Computed values

Within r2SCAN, diffusion of the pair of substitutional O and a vacancy on N sites along the Σ13 (510)[001] symmetric tilt grain boundary in rock-salt TiN (remark: not checked against measurements) is found to have an energy change on moving the defect from bulk TiN to the boundary (negative if energetically favourable) of -0.51 eV.

Al–I bond scission in AlI* to give Al* and I* on Al-terminated Ni2Al3(10-11) was studied in r2SCAN+rVV10//rev-vdW-DF2 (remark: the same calculation in rev-vdW-DF2 missed its lab check), where its reaction barrier measured from the adsorbed reactant equals 0.23 eV and its E_a,app (from the gas-phase reactant) equals -2.49 eV.